Computed values

Q: What does transition-state theory on r2SCAN+rVV10 give for a fluorine adatom on ruthenium (0001) (remark: this method missed its lab check on barriers; the program warned about an electronic state; only a scale, as the barrier is under 3 kT)?
A: The jump rate per path along the easiest diffusion direction at 100 °C is 1.8e+11 s⁻¹, the jump rate per path along the easiest diffusion direction at 250 °C is 4.2e+11 s⁻¹ and the jump rate per path along the easiest diffusion direction at 400 °C is 6.7e+11 s⁻¹.

Q: What does transition-state theory on RPBE with r2SCAN+rVV10's prefactor give for a single Mo adatom on Cu(111) with Ge in a quarter of its top layer (remark: not checked against measurements; the added element's arrangement is assumed)?
A: The jump rate per path along the easiest diffusion direction at 25 °C is 1.7e+10 s⁻¹ and the jump rate per path along the easiest diffusion direction at 100 °C is 4.5e+10 s⁻¹.

Task: estimate the transition-state theory on r2SCAN+rVV10 with RPBE's prefactor result for a single Cu adatom on the Co(0001) surface whose outermost layer is one-quarter Si (remark: not checked against measurements; the added element's arrangement is assumed; only a scale, as the barrier is under 3 kT).
Answer: jump rate per path along the easiest diffusion direction at 400 °C 1.4e+11 s⁻¹

Q: What does transition-state theory on RPBE with r2SCAN+rVV10's prefactor give for one Ir atom adsorbed on (2×1)-O/Mo(110) with 1/2 ML O at 3-fold hollow sites (remark: the same calculation in r2SCAN+rVV10 missed its lab check on barriers; the adatom is metastable, as it's lower once it enters or rearranges the surface)?
A: The jump rate per path along the easiest diffusion direction at 25 °C is 0.00013 s⁻¹, the jump rate per path along the easiest diffusion direction at 100 °C is 0.24 s⁻¹, the jump rate per path along the easiest diffusion direction at 250 °C is 1200 s⁻¹ and the jump rate per path along the easiest diffusion direction at 400 °C is 140000 s⁻¹.

Q: What does transition-state theory on PBEsol with r2SCAN+rVV10's prefactor give for a single Nb adatom on a pseudomorphic Nb monolayer on W(110) (remark: not checked against measurements; the added element's arrangement is assumed)?
A: The jump rate per path along the easiest diffusion direction at 25 °C is 4e+07 s⁻¹, the jump rate per path along the easiest diffusion direction at 100 °C is 3.5e+08 s⁻¹, the jump rate per path along the easiest diffusion direction at 250 °C is 4.1e+09 s⁻¹ and the jump rate per path along the easiest diffusion direction at 400 °C is 1.6e+10 s⁻¹.

Task: estimate the transition-state theory on RPBE with r2SCAN+rVV10's prefactor result for a single Cl adatom on Ir(111) (remark: the same calculation in r2SCAN+rVV10 missed its lab check on barriers; only a scale, as the barrier is under 3 kT).
Answer: jump rate per path along the easiest diffusion direction at 250 °C 2.3e+11 s⁻¹ and jump rate per path along the easiest diffusion direction at 400 °C 4.3e+11 s⁻¹

Task: estimate the transition-state theory on RPBE with r2SCAN+rVV10's prefactor result for a single Mo adatom on the Ta(110) surface whose outermost layer is one-quarter Ga (remark: not checked against measurements; the added element's arrangement is assumed).
Answer: jump rate per path along the easiest diffusion direction at 25 °C 5e-10 s⁻¹, jump rate per path along the easiest diffusion direction at 100 °C 1.3e-05 s⁻¹, jump rate per path along the easiest diffusion direction at 250 °C 1.5 s⁻¹ and jump rate per path along the easiest diffusion direction at 400 °C 930 s⁻¹

Task: estimate the transition-state theory on r2SCAN+rVV10 result for a single Ru adatom on TiN(111), with a full layer of F in the places of the next N (remark: this method missed its lab check on barriers; an idealized termination).
Answer: jump rate per path along the easiest diffusion direction at 25 °C 1.4e-06 s⁻¹, jump rate per path along the easiest diffusion direction at 100 °C 0.0075 s⁻¹, jump rate per path along the easiest diffusion direction at 250 °C 140 s⁻¹ and jump rate per path along the easiest diffusion direction at 400 °C 32000 s⁻¹